monoclinic PbMnCl6 in C2/c by hybrid DFT (HSE06) → sizes of the largest moments within atomic spheres (Mn) 3.15 μB
monoclinic Rb3LiV2Cl9 in C2/m by hybrid DFT (HSE06) → sizes of the largest moments within atomic spheres (V) 2.36 μB
monoclinic MgTi11O20 in Pm by hybrid DFT (HSE06) → sizes of the largest moments within atomic spheres (Ti) 0.68 μB
orthorhombic Na3Sr(O2)4 in Fmmm by hybrid DFT (HSE06) → sizes of the largest moments within atomic spheres (O) 0.30 μB
CaAg(SO4)2 in P-1 by hybrid DFT (HSE06) → sizes of the largest moments within atomic spheres (Ag) 0.53 μB
triclinic SrMn2(P2O7)2 in P-1 by hybrid DFT (HSE06) → sizes of the largest moments within atomic spheres (Mn) 3.31 μB
Rb2CaVF6 in Fm-3m by hybrid DFT (HSE06) → sizes of the largest moments within atomic spheres (V) 2.28 μB
triclinic magnesium cobalt diphosphate (MgCoP2O7) in P-1 by hybrid DFT (HSE06) → sizes of the largest moments within atomic spheres (Co) 2.58 μB
monoclinic Rb2VI5 in Cm by hybrid DFT (HSE06) → sizes of the largest moments within atomic spheres (V) 1.94 μB
triclinic Fe7Sb10O18Br8 in P-1 by hybrid DFT (HSE06) → sizes of the largest moments within atomic spheres (Fe) 3.44 μB
CaCu3V4O12 in R-3 by hybrid DFT (HSE06) → sizes of the largest moments within atomic spheres (V) 0.78 μB, sizes of the largest moments within atomic spheres (Cu) 0.72 μB
monoclinic Ti2WO6 in C2/m by hybrid DFT (HSE06) → sizes of the largest moments within atomic spheres (W) 0.89 μB, sizes of the largest moments within atomic spheres (Ti) 0.11 μB